Calculated properties

cubic Mn-Pt compound Mn<sub>3</sub>Pt (Pm-3m) / HISS (remark: doubtful) / highest zone-centre vibration of the computed cell 300.0 cm⁻¹